Simulation summary

Crystal	Symmetry	Case	Functional	Remark	Result
sinoite (Si2N2O)	-	complex of F incorporated on the O sublattice and a Si vacancy defect, charge -3, atom: Si with 1 F at 1.58 Å and 3 N at 1.72 to 1.73 Å, 1.6 Å from the defect	HSE06 ΔSCF on r2SCAN geometries	such values missed their lab check; the frozen core may make Si's shifts 10 to 20% too large	change in silicon 2p binding energy from its perfect-crystal value -1.19 eV
gas-phase dissociation HfCl4(py)⁻ → HfCl3(py)⁻ (rearranged) + Cl	-	py: pyridine	ωB97M-V//ωB97X-D3(BJ)	not checked against measurements	E_diss at 0 K 4.07 eV
[Hf(HO2)(OH)(H2O)5]2+ (solvent: water)	-	distorted dodecahedral, singlet, ligand bound by 1 O and 1 OH, protonated at coordinated O; ligand, in any protonation state: peroxide	ωB97M-V/SMD//B3LYP-D4 with no outer waters	-	IAO-derived charge on the hafnium atom 1.75 e; intrinsic atomic orbital (IAO) charge of the HO2 ligand -0.44 e; mean q_IAO per H₂O ligand 0.22 e; IAO charge on the hydroxide ligand -0.42 e; max q_IAO(H) 0.450 e
the reaction SiF3* → SiF2* + F* on Ni/Si-terminated NiSi(010) (axes b < a < c)	-	-	RPBE//rev-vdW-DF2	not checked against measurements	surface reaction energy ΔE, each adsorbate in its own cell -0.25 eV
a-In–Ga–Zn–O with cation ratio In:Ga:Zn = 3:1:1	-	In atom (with a share of the trapped electrons; neighbours O at 2.18, 2.19, 2.25, 2.26 and 2.63 Å; nearest metal In at 2.81 Å; 2.8 Å from the defect) at interstitial H (charge -1; as a hydroxyl; nearest metals In at 2.5 Å, Zn at 2.7 Å, In at 2.7 Å, In at 2.8 Å and In at 3.1 Å)	HSE06 on r2SCAN geometries	such values missed their lab check, which had only other elements; a learned potential made the glass; it may ionize in a larger cell; metals trap two of the electrons, and in HSE06 such forms are almost never as stable as charge +1; includes a lasting rearrangement of the glass; the sign means little, as η is near 1	nuclear quadrupole interaction constant C_Q(¹¹⁵In) 140 MHz; quadrupolar asymmetry parameter ηQ 0.91
α-AlF3(01-12), 5c site	-	reaction Al(SCH3)* + F* + CH3SH(g) → Al(SCH3)2* + HF(g) at a top Al atom (originally bonded to 5 F), surface unit cell of 1.92 nm²	r2SCAN+rVV10	not checked against measurements; a state may be metastable	reaction energy of the ligand uptake step 1.14 eV
Si	Fd-3m, no. 227	under (001)[110] shear, all other stress components relaxed	HSE06 on r2SCAN geometries	the same calculation in r2SCAN missed its lab check; a rough estimate, from a coarse k-mesh	theoretical shear strength estimated at the r2SCAN peak-stress strain 16.4 GPa
a-In–Ga–Zn–O with cation ratio In:Ga:Zn = 3:2:1	-	Ga atom (bonded to 5 O at 1.87 to 2.08 Å), no defects, quench #1	r2SCAN with semicore states	such values missed their lab check; a learned potential made the glass; the sign means little, as η is near 1	C_Q (e²qQ/h) of ⁷¹Ga 3.3 MHz
ferroelectric orthorhombic HfO2	-	complex of S incorporated on the O sublattice and an O vacancy defect, at the energy minimum of the migration path	DFT (PBEsol)	a rival form or path lies close; not checked against measurements	ΔV_rel (q = +2, EF = EV) 11.7 Å³; V_rel (q = +2, EF = CBM) 15.3 Å³
Mo	Im-3m, no. 229	substitutional Ru on the Mo site at the maximum of the generalized stacking fault energy (GSFE) curve for 1/2[1-11] slip on the (110) plane	DFT (r2SCAN)	not checked against measurements	E_seg at the site nearest the fault plane, negative for binding -0.537 eV; change in fault energy per 1% of sites, estimated for a dilute random solid solution -34.5 mJ/m²
Fe single atom + 2 V_S (adjacent, both top layer) in free-standing 1H-MoS2 monolayer	-	adsorbed from above	r2SCAN+rVV10	-	Bader effective charge of Fe, positive for electron loss 0.45 e; Hirshfeld spin moment of Fe 2.97 μB; total spin moment of the cell 2 μB; closest Fe–Mo distance 2.42 angstrom; closest Fe–S distance 2.50 angstrom
aqueous cleavage of the Si-O bond of Si(OH)2F-OSi(OH)3 (a cluster model of SiO2) by water (helped by acetic acid)	-	with 3 extra explicit water molecules and 1 M etchant, via an associative route	r2SCAN-D4/SMD//B3LYP-D4	this method missed its lab check; the change with temperature is unreliable	log10 k (Eyring, per bond, k in s⁻¹, 80 °C, 1 M etchant) 4.4
5-layer stack of WSe2 in AbA CaC BcB CaC AcA stacking	-	stacking written from the bottom layer up, anion sites capitalized	rev-vdW-DF2	not checked against measurements	valence-band maximum (VBM) vs. vacuum above the slab -5.101 eV; E_CBM w.r.t. the vacuum above the top surface -4.047 eV
gaseous InOCl	-	name: chlorooxoindium	r2SCAN-D4//ωB97X-D3(BJ)	not checked against measurements	VIE 9.63 eV; adiabatic ionization potential 9.41 eV; vertical electron affinity 1.04 eV; adiabatic electron affinity EA_ad 2.17 eV; first VDE of the corresponding monoanion 3.13 eV
vacancy left by removing one Al atom from the Al/Hf-terminated (001) surface of CrB-type HfAl	-	unreconstructed	DFT (r2SCAN)	this method missed its lab check on pure metals' adatoms; this ideal face wouldn't be stable in equilibrium	energy barrier to migration parallel to [100] 0.81 eV; diffusion activation energy parallel to [100], including the defect formation energy, for the stoichiometric crystal at 300 °C 1.69 eV
gaseous AsMe2(iPr)	-	name: isopropyldimethylarsine	PBE0-D3(BJ)//ωB97X-D3(BJ)	-	VIE 8.28 eV; adiabatic ionization potential 7.63 eV
the gas-phase reaction TaCl4(OSiH3) → TaCl3(OSiH3) + Cl	-	-	ωB97M-V//PBE0-D3(BJ)	-	bond dissociation enthalpy at 298 K 366.8 kJ mol⁻¹; reaction Gibbs energy, ΔrG, at T = 298 K and p = 1 bar 323 kJ mol⁻¹; reaction Gibbs energy, ΔrG, at T = 500 K and p = 1 bar 293 kJ mol⁻¹; reaction Gibbs energy, ΔrG, at T = 700 K and p = 1 bar 264 kJ mol⁻¹
Ti-doped polar orthorhombic ZrO2 (Pca2₁) with Ti on 9.38% of cation sites	-	relaxed lattice parameters and positions (zero stress), one Zr29Ti3O64 SQS, no configurational averaging	DFT (PBEsol)	not checked against measurements	average ion-clamped dielectric constant ε∞ 5.68
sapphire (Al2O3)	-	Re incorporated on the Al sublattice, q = +1, S = 3/2, without phonon–carrier scattering, n_def = 1×10²⁰ cm⁻³	PBEsol (partly with r2SCAN force constants) + T-matrix and Boltzmann transport	the same calculation in r2SCAN missed its lab check on dopants that give free carriers; leaves out scattering by the defect's spin or reorientation	average inverse relaxation time for phonon-defect scattering at 2 THz (mass term only) 5.2 ns⁻¹; average inverse relaxation time for phonon-defect scattering at 3 THz (mass term only) 97 ns⁻¹; average inverse relaxation time for phonon-defect scattering at 4 THz (mass term only) 500 ns⁻¹; average inverse relaxation time for phonon-defect scattering at 6 THz (mass term only) 75 ns⁻¹; average inverse relaxation time for phonon-defect scattering at 8 THz (mass term only) 66 ns⁻¹; average inverse relaxation time for phonon-defect scattering at 12 THz (mass term only) 39 ns⁻¹
H⁻ + ZrHF⁺ ion-pair channel of gas-phase ZrH2F under electron impact	-	-	ωB97M-V//ωB97X-D3(BJ)	not checked against measurements	thermodynamic threshold energy at 0 K 9.36 eV
a-In–Ga–Zn–O with cation ratio In:Ga:Zn = 5:1:3	-	O atom (bonded to 2 In, 1 Ga and 1 Zn at 2.05 to 2.13 Å), no defects, quench #3	DFT (r2SCAN)	such values missed their lab check; a learned potential made the glass	C_Q(¹⁷O) 2.72 MHz; quadrupolar asymmetry parameter ηQ 0.83
CuAu-ordered Ga0.5Al0.5As	P-4m2, no. 115	Bi incorporated on the Ga sublattice, alloy with an ordered atomic arrangement	r2SCAN with HSE06 band edges	-	ZPL energy for electron capture by the +1 charge state 1.03 eV; lattice reorganization energy λ (e⁻ capture, initial q = +1) 0.14 eV; mean phonon energy ħω for electron capture at q = +1 32 meV; lower bound on the electron–phonon coupling strength (Huang–Rhys S) for electron capture at defect charge +1 4.4; classical nonradiative multiphonon (NMP) barrier for electron capture in charge state +1 1.35 eV; PL band width W(300 K) for electron capture by the +1 state 0.22 eV
gas-phase dissociative electron attachment e⁻ + TeCl(OiPr) → TeCl⁻ + OiPr	-	-	B2GP-PLYP-D3(BJ)//ωB97X-D3(BJ)	not checked against measurements	thermodynamic threshold energy at 0 K 0.09 eV
wurtzite AlN with Gd on 16.7% of the cation sites	-	(0001) film at -3% biaxial strain, one quasi-random Al40Gd8N48 cell	r2SCAN+rVV10	this method missed its lab check	electronic dielectric constant in the basal plane 4.84; electronic contribution-only relative permittivity ε∞,33, 3 ∥ c 5.02
the product complex of the gas-phase ligand exchange Al(CH3CH(CH3)O)(CH3)2 + AlH3 → AlH(CH3CH(CH3)O)(CH3) + AlH2(CH3)	-	singlet	PW6B95-D3(BJ)//ωB97X-D3(BJ)	not checked against measurements	relative enthalpy at 298 K (vs. separated reactants) -195.7 kJ mol⁻¹
SF6 adsorbed on bare rutile-phase TiO2(110)	-	adsorbed without dissociation, 0.87/nm²	r2SCAN+rVV10	not checked against measurements; depends on the slab's thickness	adsorption energy (negative if bound) -0.49 eV
H_i defect in amorphous In-Ga-Zn oxide, cation ratio In:Ga:Zn = 1:3:6	-	-	HSE06 (relaxed in HSE06)	a learned potential made the glass; the activation energy is too high, to judge by measurements	std. dev. over samples of the long-range hopping barrier from the deepest site, charge +1 0.08 eV
substrate-free Hf0.5Zr0.5O2 film with a thickness of 8 cation layers, cut parallel to the (101) plane of the polar Pca21 crystal	-	1×2 slab, polar along c, layer-by-layer Hf/Zr ordering, each 74 Å² cell carrying 1 added F⁻ on its positive face and 1 F in place of O on its negative face	r2SCAN+rVV10	not checked against measurements	ΔE_bulk of the parent phase relative to the m-phase (P21/c) 38.7 meV per cation; difference in vacuum energy level, positively poled face minus negatively poled face -0.55 eV; change in ionization potential relative to the bare film (from the bulk VBM, averaged over both surfaces) 0.72 eV
O vacancy holding one H in amorphous In-Zn oxide (In:Zn = 1:3)	-	H attached to Zn (1.70 Å) and a second Zn (1.79 Å), 2.50 Å from the closest O, charge state q = -1	DFT (r2SCAN)	a learned potential made the glass; this method's wavenumbers just missed their lab check	top harmonic frequency among the H vibrations 1330 cm-1; QTAIM charge of H -0.45 e
W(110) (clean surface)	-	Si atom (in SiH2; bonded to 2 H, and to 3 W of the surface) of the adsorbed product of the step SiH4 → SiH3* + H*, θ = 0.88 nm⁻²	r2SCAN on r2SCAN+rVV10 geometries	the product may have lower forms	ground-state Bader charge of Si 1.21 e; Bader charge of Si with the core hole (hole charge included) 0.19 e; adsorbate's uptake of Bader electrons in response to core ionisation (overstates the charge transfer) 1.40
the aqueous conversion of [Sb(C2H3O2)(OH)2(H2O)] (square pyramidal, singlet, ligand bound by 2 carboxyl O) to [Sb(C2H3O2)(OH)2(H2O)2] (square pyramidal, singlet, ligand bound by 1 carboxyl O)	-	balanced by liquid water; ligand, in any protonation state: acetate	ωB97M-V/SMD//B3LYP-D4 with 12 explicit outer waters and a learned potential's vibrations	not checked against measurements; unsure by about 10 kJ/mol	ΔG°(25 °C) 13.0 kJ mol⁻¹
clean GaN(10-10) slab	-	Si atom (in C4H12NSi; bonded to 2 C and N, and to N of the surface) of reacted SiMe3(NMe2) (split into C4H12NSi (on Ga and N) and CH3 (on Ga)), θ = 1.01 nm⁻²	HSE06 ΔSCF on r2SCAN+rVV10 geometries	its lab check passed, but had no case like this; other products may be lower	Si 2p3/2 binding energy (referenced to the vacuum level of the adsorbate-free surface, calibrated to one measured line) 106.40 eV